Calculated properties

With harmonic transition-state theory on rev-vdW-DF2, we obtain for the reaction SiCl3N(C(CH3)(NCH3))(CH3)* → Me-amd* + SiCl3* on Ni/Si-terminated NiSi(010) (axes b < a < c) (Me-amd: N,N'-dimethylacetamidinate) (remark: this method missed its lab check on barriers; the saddle is mainly another motion than the bond's breaking) a log₁₀(k_−1/s⁻¹), reverse step, per site with θ = 1 for each reacting adsorbate, T = 300 °C of -7.0 and a log10 of the reaction probability per gas-surface collision at 300 °C of -2.8.
Calculations on the reaction Al(CH3CH(CH2)CH3)2(Cp)* → Al(CH3CH(CH2)CH3)(Cp)* + CH3CH(CH2)CH3* on Al/Cu-terminated η2-CuAl(001) (axes b < c < a) with harmonic transition-state theory on optB88-vdW//rev-vdW-DF2 (remark: the same calculation in rev-vdW-DF2 missed its lab check on barriers) yield a log₁₀(k_−1/s⁻¹), reverse step, per site with θ = 1 for each reacting adsorbate, T = 300 °C of 8.7 and a log10 of the reaction probability per gas-surface collision at 300 °C of 0.0.
Calculations on the surface reaction SiBrN(CH3)2_ads → SiN(CH3)2_ads + Br_ads on C54-type TiSi2(131) terminated by both Si and Ti atoms (axis convention a < b < c) with harmonic transition-state theory on r2SCAN+rVV10//rev-vdW-DF2 (remark: the same calculation in rev-vdW-DF2 missed its lab check on barriers; an earlier saddle may be higher) yield a log₁₀(k_−1/s⁻¹), reverse step, per site with θ = 1 for each reacting adsorbate, T = 300 °C of -0.1.
Calculations on the reaction SiI2N(C(CH3)(NCH3))(CH3)* → Me-amd* + SiI2* on Co/Si-terminated CoSi2(110) (Me-amd: N,N'-dimethylacetamidinate) with harmonic transition-state theory on RPBE//rev-vdW-DF2 (remark: an adsorbate has partly split) yield a log₁₀(k_−1/s⁻¹), reverse step, per site with θ = 1 for each reacting adsorbate, T = 300 °C of 4.4.